Simulation summary

With r2SCAN, we obtain for Na3GdI2Br4 (space group P21/c) a calculated Eg of 2.55 eV. Calculations on CaCoPt2Si2 (space group Cmmm) with r2SCAN yield a magnetization M of 0.00 μB per atom. With r²SCAN, with the LDA for the positron, we obtain for La2Ag2Zn15 (space group R-3m) a perfect-crystal positron annihilation lifetime of 164 ps. With r²SCAN+rVV10, we obtain for AgOF (space group Immm) a shear modulus G of 15 GPa and an elastic modulus of 41 GPa.